{"formula": "MoCo", "sg": "P4/mmm", "case": "-2% biaxial strain in the (001) plane", "xc": "HSE06", "D(E) averaged from about 0.2 eV below to about 0.2 eV above E_F [states/eV per atom]": 0.383, "mean Fermi speed [10⁵ m/s]": 8.863, "E_strain [meV atom⁻¹]": 19.78, "direction-averaged in-plane stress σ_ip (positive for tension) [GPa]": -13.06}
{"formula": "TiNi2Si2", "sg": "I4/mmm", "xc": "HSEsol", "computed band gap E_g [eV]": 0.0}
{"formula": "CdSiN2", "sg": "I-42d", "xc": "PBEsol on HSE06 bands+SOC", "remark": "doubtful: the result may have an error that comes from the set-up or the analysis", "μ_p at 300 K (isotropic average) [cm²/(V s)]": 33.30, "hole mobility within the (001) plane at 300 K [cm²/(V s)]": 37.15, "hole mobility μ_h along [001] at 300 K [cm²/(V s)]": 25.60, "⟨μ_h⟩ in the strained plane (300 K) [cm²/(V s)]": 37.15, "mobility of holes along the normal to the strained plane at T = 300 K [cm²/(V s)]": 25.60}
{"formula": "Li2AgAl3Te6", "sg": "P31m", "xc": "LAK", "heat of formation [eV per atom]": -0.5}
{"formula": "CuZnSn2Sb4", "sg": "I-4", "case": "at 4.5 GPa", "xc": "HSE06", "computed band gap E_g [eV]": 0.0}
{"formula": "FeNi3", "sg": "P4/mmm", "xc": "MACE-MPA-0 (machine-learned potential)", "remark": "not the ground state", "heat of formation [eV per atom]": -0.1}
{"formula": "Co4HfZrGe4", "sg": "Cmmm", "xc": "HSE06", "B_0 [GPa]": 185}
{"formula": "LiZnSeCl", "sg": "R3m", "xc": "HSE06+BSE", "refractive index at 589 nm including excitonic effects": 2.372}
{"formula": "LiLaO2", "sg": "R-3m", "xc": "WC", "remark": "without LO-TO splitting", "highest-frequency Γ mode without LO–TO splitting [cm-1]": 774}
{"formula": "Mg2ScNbO6", "sg": "R3", "xc": "SevenNet-0 (machine-learned potential)", "lowest optical phonon frequency at Γ (imaginary shown as negative) [cm-1]": 181.9}
{"formula": "Cd2HgZnTe4", "sg": "P-4m2", "xc": "AM05", "remark": "doubtful: it includes the strain energy of another functional's geometry", "heat of formation [eV per atom]": -0.3}
{"formula": "InAl3BN5", "sg": "R3m", "xc": "r2SCAN", "average electron effective mass [m_0]": 0.36}